Simulation summary

Task: estimate the harmonic transition-state theory on RPBE//rev-vdW-DF2 result for Rh(acac)(CO)2(ads) → Rh(CH3C(O)CHC(CH2)O)(CO)2(ads) + H(ads) on Rh(211) at a preadsorbed CH3 coverage of 5.6 nm⁻² (1.78 nm² cell, acac: acetylacetonate) (remark: may be too fast, as any rise to the separated fragments isn't counted).
Answer: base-10 logarithm of the reaction probability per incident gas molecule at 300 °C, if not blocked by the layer -22.0

Q: What does harmonic transition-state theory on rev-vdW-DF2 give for HCOOH* → HCOO* + H* on Mo(110) already carrying 2.7 × 10¹⁴ N(CH3)2/cm² (supercell area of 1.12 nm²) (remark: this method missed its lab check on clean surfaces' barriers; any barrier to entering the layer is left out)?
A: The base-10 logarithm of the reaction probability per incident gas molecule at 300 °C, if not blocked by the layer is 0.0.

Q: What does harmonic transition-state theory on rev-vdW-DF2 give for the elementary step HCOOH* → HCO* + OH* on Ru(0001) at an O precoverage of 9.8 nm⁻² (supercell area of 1.02 nm²) (remark: this method missed its lab check on clean surfaces' barriers; the barrier may be too high, as the path starts above the reactants' lowest state; the layer rearranges into a higher form than its reference, and a lower one may exist; any barrier to entering the layer is left out)?
A: The base-10 logarithm of the reaction probability per incident gas molecule at 300 °C, if not blocked by the layer is -4.3.

Task: estimate the harmonic transition-state theory on RPBE//rev-vdW-DF2 result for the decomposition of CH3OH* into CH3O* and H* over Ir(111) with MeCp preadsorbed at 1.9 × 10¹⁴ cm⁻² (supercell area of 1.61 nm²) (remark: any barrier to entering the layer is left out).
Answer: base-10 logarithm of the reaction probability per incident gas molecule at 300 °C, if not blocked by the layer -11.4

Q: What does harmonic transition-state theory on optB88-vdW//rev-vdW-DF2 give for dissociation of adsorbed Si3H8 into SiH3SiH2SiH2* and H* on Si-terminated NbSi2(10-12) bearing 7.8 CH3O per nm² (supercell area of 1.53 nm²) (remark: the same calculation in rev-vdW-DF2 missed its lab check on clean surfaces' barriers; the barrier may be too high, as the path starts above the reactants' lowest state; the surface itself rearranges; the layer rearranges into a higher form than its reference, and a lower one may exist)?
A: The base-10 logarithm of the reaction probability per incident gas molecule at 300 °C, if not blocked by the layer is -17.8.